First-principles data

ωB97M-V/C-PCM//B3LYP-D4 run on wet-etch step in which aqueous OH⁻ breaks the Ge-H bond of SiGe (modeled as the cluster GeH(SiH3)F-H), extra explicit waters: 3, etchant: 1 M, mechanism: associative (remark: this method missed its lab check; ωB97M-V's barriers for Ge and SiGe are far above those from measured etch rates) finished: Gibbs free energy barrier at 25 °C (largest rise from the reactants or any preceding minimum) = 104.2 kJ/mol, log10 of the reaction rate per bond in 1/s from the Eyring equation at 25 °C with 1 M etchant = -5.5
ωB97M-V/C-PCM//B3LYP-D4 run on the aqueous cleavage of the Si-N bond of Si(NH2)2(OH)-N(SiH3)2 (a cluster model of silicon nitride) by acid hydrolysis with H3O⁺, 3 further explicit waters, etchant at 1 mol/L, associative path (remark: this method missed its lab check; probably overstates the barrier, as another protonated group would leave first; ωB97M-V's Si-N barriers are far below those from measured etch rates) finished: Gibbs free energy barrier at 25 °C (largest rise from the reactants or any preceding minimum) = 82.1 kJ/mol, log10 of the reaction rate per bond in 1/s from the Eyring equation at 25 °C with 1 M etchant = -1.6
ωB97M-V/SMD//B3LYP-D4 run on the aqueous cleavage of the B-O bond of B(OH)F-OSi(OH)3 (a cluster model of borosilicate glass) by HF with H3O⁺, 3 further explicit waters, etchant at 1 mol/L, its parts already together, an alternative to the lowest path found, associative path (remark: this method missed its lab check; rough, as a constrained structure stands in for a saddle) finished: Gibbs free energy barrier at 25 °C (largest rise from the reactants or any preceding minimum) = 46.8 kJ/mol
DLPNO-CCSD(T)/CBS//B3LYP-D4 plus ωB97M-V/SMD solvation run on the aqueous cleavage of the Si-O bond of Si(OSiH3)F2-OSiH3 (a cluster model of SiO2) by HF, 3 further explicit waters, etchant at 1 mol/L, an alternative to the lowest path found, associative path (remark: this method missed its lab check) finished: Gibbs free energy barrier at 25 °C (largest rise from the reactants or any preceding minimum) = 65.6 kJ/mol
PBE0-D3(BJ)/SMD//B3LYP-D4 run on Si-N bond breaking by H2O, with assistance from H3PO4, in the water-solvated Si(NH2)3-N(CH3)2 cluster model of SiCN, extra explicit waters: 3, etchant: 1 M, mechanism: associative (remark: this method missed its lab check; probably overstates the barrier, as another protonated group would leave first; ωB97M-V's Si-N barriers are far below those from measured etch rates) finished: Gibbs free energy of activation ΔG‡ at 25 °C for the greatest climb from the reactants or any previously reached minimum (whether or not on the path) = 81.2 kJ/mol, log10 of the reaction rate per bond in 1/s from the Eyring equation at 25 °C with 1 M etchant = -1.4
ωB97M-V/C-PCM//B3LYP-D4 run on the aqueous cleavage of the Y-O bond of Y(OH)F(H2O)-OY(OH)2(H2O) (a cluster model of Y2O3) by HF, 3 further explicit waters, etchant at 1 mol/L, an alternative to the lowest path found, a path on which the metal first binds the new group (remark: this method missed its lab check; the metal has fewer neighbors than in many solids, so may react far more easily than its film; the metal may hold too few waters; ωB97M-V's barriers on metals are below measured ones; forms with a further bridge, which can be much lower, were left out) finished: Gibbs free energy barrier at 25 °C (largest rise from the reactants or any preceding minimum) = 72.5 kJ/mol
ωB97M-V/SMD//B3LYP-D4 run on aqueous Sc(OH)2(H2O)-OSc(OH)2(H2O) + H3PO4 reaction (Sc–O cleavage, Sc2O3 cluster model), 1 M etchant, 3 more waters treated explicitly, bond from the metal to the incoming group forms first (remark: this method missed its lab check; the metal has fewer neighbors than in many solids, so may react far more easily than its film; the metal may hold too few waters; ωB97M-V's barriers on metals are below measured ones; forms with a further bridge, which can be much lower, were left out) finished: Gibbs free energy barrier at 25 °C (largest rise from the reactants or any preceding minimum) = 57.2 kJ/mol, log10 of the reaction rate per bond in 1/s from the Eyring equation at 25 °C with 1 M etchant = 2.8
ωB97M-V/C-PCM//B3LYP-D4 run on aqueous cleavage of the Si-O bond of Si(OH)2(O⁻)-OSiH3 (a cluster model of SiO2 in an alkali) by water (helped by H3PO4), 3 additional explicit waters, etchant concentration 1 mol/L, associative mechanism, alternative to the lowest-energy path located (remark: this method missed its lab check) finished: Gibbs free energy barrier at 25 °C (largest rise from the reactants or any preceding minimum) = 65.5 kJ/mol
ωB97M-V/C-PCM//B3LYP-D4 run on the aqueous cleavage of the Ge-O bond of Ge(OH)3-OSi(OH)3 (a cluster model of SiGe's oxide) by water, 3 further explicit waters, in pure water, associative path (remark: this method missed its lab check) finished: Gibbs free energy barrier at 25 °C (largest rise from the reactants or any preceding minimum) = 56.6 kJ/mol, decadic logarithm of the Eyring–Polanyi rate per bond in s⁻¹ at 25 °C in neat water = 2.9
PBE0-D3(BJ)/SMD//B3LYP-D4 run on the aqueous cleavage of the Ge-O bond of GeH2(GeH3)-OH (a cluster model of germanium) by H2O2 (keeping its O-O bond), 3 further explicit waters, etchant at 1 mol/L, associative path (remark: this method missed its lab check) finished: Gibbs free energy barrier at 25 °C (largest rise from the reactants or any preceding minimum) = 91.9 kJ/mol, log10 of the reaction rate per bond in 1/s from the Eyring equation at 25 °C with 1 M etchant = -3.3
PBE0-D3(BJ)/SMD//B3LYP-D4 run on aqueous cleavage of the Si-Si bond of Si(AsH2)(SiH3)(OH)-SiH3 (a cluster model of silicon with arsenic) by HF, extra explicit waters: 3, etchant: 1 M, mechanism: associative (remark: this method missed its lab check) finished: Gibbs free energy barrier at 25 °C (largest rise from the reactants or any preceding minimum) = 97.9 kJ/mol, log10 of the reaction rate per bond in 1/s from the Eyring equation at 25 °C with 1 M etchant = -4.4
r2SCAN-D4/SMD//B3LYP-D4 run on aqueous Si-Si cleavage reaction between HF and the SiH(OH)2-SiH3 cluster model of silicon, extra explicit waters: 3, etchant: 1 M, mechanism: associative (remark: this method missed its lab check) finished: Gibbs free energy barrier at 25 °C (largest rise from the reactants or any preceding minimum) = 64.4 kJ/mol, log10 of the reaction rate per bond in 1/s from the Eyring equation at 25 °C with 1 M etchant = 1.5
DLPNO-CCSD(T)/CBS//B3LYP-D4 plus ωB97M-V/SMD solvation run on cleavage of the Si–Si bond in the Si cluster model Si(OH)2F-SiH3 by aqueous HF2⁻, extra explicit waters: 3, etchant: 1 M, mechanism: associative (remark: this method missed its lab check) finished: Gibbs free energy barrier at 25 °C (largest rise from the reactants or any preceding minimum) = 68.8 kJ/mol, log10 of the reaction rate per bond in 1/s from the Eyring equation at 25 °C with 1 M etchant = 0.7
DLPNO-CCSD(T)/CBS//B3LYP-D4 plus ωB97M-V/SMD solvation run on Si–N bond cleavage in SiH(NH2)2-NHSiH3 (a cluster model of H-rich nitride or polysilazane) by HF2⁻ in aqueous solution, 3 additional explicit waters, etchant concentration 1 mol/L, associative mechanism, alternative to the lowest-energy path located (remark: this method missed its lab check; ωB97M-V's Si-N barriers are far below those from measured etch rates) finished: Gibbs free energy barrier at 25 °C (largest rise from the reactants or any preceding minimum) = 94.2 kJ/mol
ωB97M-V/SMD//B3LYP-D4 run on nucleophilic attack by F⁻(aq) on the SiON model cluster Si(NH2)(OH)2-OSiH3 with rupture of the Si–O bond, extra explicit waters: 3, etchant: 1 M, mechanism: associative (remark: this method missed its lab check) finished: Gibbs free energy barrier at 25 °C (largest rise from the reactants or any preceding minimum) = 61.0 kJ/mol, log10 of the reaction rate per bond in 1/s from the Eyring equation at 25 °C with 1 M etchant = 2.1, log_10 of the per-bond second-order Eyring rate constant (M⁻¹ s⁻¹) at 25 °C in the dilute limit = 2.1
ωB97M-V/C-PCM//B3LYP-D4 run on Si-N bond scission by aqueous NH3 in Si(NHSiH3)2F-NHSiH3 (a model cluster for Si3N4), 3 additional explicit waters, etchant concentration 1 mol/L, associative mechanism, alternative to the lowest-energy path located (remark: this method missed its lab check; ωB97M-V's Si-N barriers are far below those from measured etch rates) finished: Gibbs free energy barrier at 25 °C (largest rise from the reactants or any preceding minimum) = 78.1 kJ/mol
r2SCAN-D4/SMD//B3LYP-D4 run on the aqueous cleavage of the Si-O bond of Si(OH)-O at a corner of the cage Si4O6, whose other corners bear H (a cluster model of SiO2) by water, 3 further explicit waters, in pure water, an alternative to the lowest path found, associative path (remark: this method missed its lab check) finished: Gibbs free energy barrier at 25 °C (largest rise from the reactants or any preceding minimum) = 57.8 kJ/mol
LC-ωPBE-D3(BJ)/SMD//B3LYP-D4 run on In-O bond breaking by HF2⁻(aq) in In2O3 modeled as an In(OH)2(H2O)-OIn(OH)2(H2O) cluster, 1 M etchant, 3 more waters treated explicitly, bond from the metal to the incoming group forms first (remark: this method missed its lab check; the metal has fewer neighbors than in many solids, so may react far more easily than its film; the metal may hold too few waters; ωB97M-V's barriers on metals are below measured ones; forms with a further bridge, which can be much lower, were left out) finished: Gibbs free energy barrier at 25 °C (largest rise from the reactants or any preceding minimum) = 29.7 kJ/mol, log10 of the reaction rate per bond in 1/s from the Eyring equation at 25 °C with 1 M etchant = 7.6
ωB97M-V/C-PCM//B3LYP-D4 run on splitting of GeH3-OH at its Ge-O bond by H3PO4 with water as the solvent, 3 additional explicit waters, etchant concentration 1 mol/L, associative mechanism, alternative to the lowest-energy path located (remark: this method missed its lab check; rough, as a constrained structure stands in for a saddle; a structure keeps a stray imaginary mode) finished: Gibbs free energy barrier at 25 °C (largest rise from the reactants or any preceding minimum) = 63.9 kJ/mol
PBE0-D3(BJ)/SMD//B3LYP-D4 run on breaking of the germanium-germanium bond in GeH2(GeH3)-GeH3 (a molecular model of germanium) by the NH2O⁻ ion in water, 3 additional explicit water molecules, 1 M etchant, direct pathway without adduct formation (remark: this method missed its lab check; ωB97M-V's barriers for Ge and SiGe are far above those from measured etch rates) finished: Gibbs free energy barrier at 25 °C (largest rise from the reactants or any preceding minimum) = 122.0 kJ/mol, log10 of the reaction rate per bond in 1/s from the Eyring equation at 25 °C with 1 M etchant = -8.6
LC-ωPBE-D3(BJ)/SMD//B3LYP-D4 run on the aqueous cleavage of the Si-N bond of Si(OH)3-N(SiH3)2 (a cluster model of silicon nitride) by H2SO4, 3 further explicit waters, etchant at 1 mol/L, its parts already together, associative path (remark: this method missed its lab check; ωB97M-V's Si-N barriers are far below those from measured etch rates) finished: Gibbs free energy barrier at 25 °C (largest rise from the reactants or any preceding minimum) = 43.3 kJ/mol, log10 of the Eyring rate constant per bond (s⁻¹) at 25 °C and 1 M preassociated etchant = 5.2
LC-ωPBE-D3(BJ)/SMD//B3LYP-D4 run on rupture of the Zr–N bond of ZrF3-NHZr(OH)3 (a molecular model of the oxidised surface of zirconium nitride) by the OH⁻ anion in water, 3 additional explicit water molecules, 1 M etchant, hydrolysis (remark: this method missed its lab check; the metal has fewer neighbors than in many solids, so may react far more easily than its film; the metal may hold too few waters; ωB97M-V's barriers on metals are below measured ones; forms with a further bridge, which can be much lower, were left out) finished: Gibbs free energy barrier at 25 °C (largest rise from the reactants or any preceding minimum) = 46.0 kJ/mol, log10 of the reaction rate per bond in 1/s from the Eyring equation at 25 °C with 1 M etchant = 4.7
PBE0-D3(BJ)/SMD//B3LYP-D4 run on the aqueous cleavage of the Si-Si bond of SiH(GeH3)2-SiH3 (a cluster model of SiGe) by F⁻, 3 further explicit waters, etchant at 1 mol/L, associative path (remark: this method missed its lab check) finished: Gibbs free energy barrier at 25 °C (largest rise from the reactants or any preceding minimum) = 122.5 kJ/mol, log10 of the reaction rate per bond in 1/s from the Eyring equation at 25 °C with 1 M etchant = -8.7
DLPNO-CCSD(T)/CBS//B3LYP-D4 plus ωB97M-V/SMD solvation run on aqueous cleavage of the Si-Si bond of SiH2(OH)-SiH2BH3⁻ (a cluster model of boron-doped silicon) by water, competing associative path, not the lowest found, 3 extra explicit waters, pure water (remark: this method missed its lab check) finished: Gibbs free energy barrier at 25 °C (largest rise from the reactants or any preceding minimum) = 187.3 kJ/mol
ωB97M-V/SMD//B3LYP-D4 run on the aqueous cleavage of the Ge-Si bond of Ge(OSiH3)(SiH3)2-SiH3 (a cluster model of SiGe under its native oxide) by F⁻, 3 further explicit waters, etchant at 1 mol/L, associative path (remark: this method missed its lab check; ωB97M-V's barriers for Ge and SiGe are far above those from measured etch rates) finished: Gibbs free energy barrier at 25 °C (largest rise from the reactants or any preceding minimum) = 144.8 kJ/mol, log10 of the reaction rate per bond in 1/s from the Eyring equation at 25 °C with 1 M etchant = -12.6, log_10 of the per-bond second-order Eyring rate constant (M⁻¹ s⁻¹) at 25 °C in the dilute limit = -12.6
r2SCAN-D4/SMD//B3LYP-D4 run on the aqueous cleavage of the Sn-O bond of Sn(OH)3-OIn(OH)2(H2O) (a cluster model of an oxide of In, Ga, Zn or Sn, such as IGZO or ITO) by F⁻, 3 further explicit waters, etchant at 1 mol/L, a path on which the metal first binds the new group (remark: this method missed its lab check; the metal has fewer neighbors than in many solids, so may react far more easily than its film; the metal may hold too few waters; ωB97M-V's barriers on metals are below measured ones; forms with a further bridge, which can be much lower, were left out) finished: Gibbs free energy barrier at 25 °C (largest rise from the reactants or any preceding minimum) = 43.4 kJ/mol, log10 of the reaction rate per bond in 1/s from the Eyring equation at 25 °C with 1 M etchant = 5.2
ωB97M-V/SMD//B3LYP-D4 run on aqueous In(OH)2(H2O)-NHIn(OH)2(H2O) + H3PO4 reaction (In–N cleavage, InN cluster model), 1 M etchant, 3 more waters treated explicitly, bond from the metal to the incoming group forms first (remark: this method missed its lab check; the metal has fewer neighbors than in many solids, so may react far more easily than its film; the metal may hold too few waters; ωB97M-V's barriers on metals are below measured ones; forms with a further bridge, which can be much lower, were left out) finished: Gibbs free energy barrier at 25 °C (largest rise from the reactants or any preceding minimum) = 82.1 kJ/mol, log10 of the reaction rate per bond in 1/s from the Eyring equation at 25 °C with 1 M etchant = -1.6
LC-ωPBE-D3(BJ)/SMD//B3LYP-D4 run on the aqueous cleavage of the Si-N bond of SiF3-NH2 (a cluster model of silicon nitride) by HF, 3 further explicit waters, etchant at 1 mol/L, an alternative to the lowest path found, associative path (remark: this method missed its lab check; a structure keeps a stray imaginary mode; ωB97M-V's Si-N barriers are far below those from measured etch rates) finished: Gibbs free energy barrier at 25 °C (largest rise from the reactants or any preceding minimum) = 76.9 kJ/mol
PBE0-D3(BJ)/SMD//B3LYP-D4 run on aqueous-phase hydrolysis of the Si-O linkage by water in the Si(OH)3-OSiH3 cluster representing SiO2, no further explicit waters, etchant at 1 mol/L, associative path (remark: this method missed its lab check) finished: Gibbs free energy barrier at 25 °C (largest rise from the reactants or any preceding minimum) = 139.4 kJ/mol, decadic logarithm of the Eyring–Polanyi rate per bond in s⁻¹ at 25 °C in neat water = -11.6
r2SCAN-D4/SMD//B3LYP-D4 run on aqueous Si-Si cleavage reaction between H3PO4 and the SiH(SiH3)(OH)-SiH3 cluster model of silicon, plus 3 explicit H2O, etchant conc. 1 M, proceeding directly with no adduct on a path other than the lowest found (remark: this method missed its lab check) finished: Gibbs free energy barrier at 25 °C (largest rise from the reactants or any preceding minimum) = 106.6 kJ/mol
ωB97M-V/C-PCM//B3LYP-D4 run on Si–N bond cleavage by aqueous OH⁻ in the silicon nitride cluster model Si(OH)3-NH2, 1 further explicit water, etchant at 1 mol/L, associative path (remark: this method missed its lab check; with so few waters the separated reactants lie too high, so the etchant seems too reactive; ωB97M-V's Si-N barriers are far below those from measured etch rates) finished: Gibbs free energy barrier at 25 °C (largest rise from the reactants or any preceding minimum) = 39.2 kJ/mol, log10 of the reaction rate per bond in 1/s from the Eyring equation at 25 °C with 1 M etchant = 5.9
PBE0-D3(BJ)/SMD//B3LYP-D4 run on aqueous cleavage of the Si-O bond of Si(C3H7)(OH)2-OSiH3 (a cluster model of a low-k film or a silane's monolayer) by acid hydrolysis with H3O⁺, extra explicit waters: 3, etchant: 1 M, mechanism: associative (remark: this method missed its lab check; probably too high, as the hydronium must stay beside the bond) finished: Gibbs free energy barrier at 25 °C (largest rise from the reactants or any preceding minimum) = 90.7 kJ/mol, log10 of the reaction rate per bond in 1/s from the Eyring equation at 25 °C with 1 M etchant = -3.1